DFT results

With HSE06 on r²SCAN+rVV10 geometries, we obtain for a freestanding Hf0.5Zr0.5O2 membrane with (112) faces and 8 cation layers, derived from the tetragonal P42/nmc polymorph (uncapped, strained -3% along both in-plane axes, Hf and Zr each occupying every other cation plane, face indexed on a 3.6 × 3.6 × 5.2 Å lattice) (remark: not checked against measurements) an energy of the equally strained crystal that it was cut from relative to the bulk monoclinic (P21/c) phase without strain of 183.1 meV per cation.
With HSE06 on r²SCAN+rVV10 geometries, we obtain for a free-standing (112) film of 8 cation layers cut from tetragonal (P42/nmc) ZrO2 (indexed on a 3.6 × 3.6 × 5.2 Å cell, at +1.5% biaxial strain, bare) (remark: not checked against measurements) an energy of the equally strained crystal that it was cut from relative to the bulk monoclinic (P21/c) phase without strain of 111.1 meV per cation.
Calculations on an isolated slab with 6 metal-atom layers built from bulk non-polar Pbcn HfO2 in the (100) orientation (Miller indices referred to a 4.9 × 5.7 × 5.2 Å cell, under -3% biaxial strain, clean surfaces) with HSE06 on r²SCAN+rVV10 geometries (remark: not checked against measurements) yield an energy of the equally strained crystal that it was cut from relative to the bulk monoclinic (P21/c) phase without strain of 114.3 meV per cation.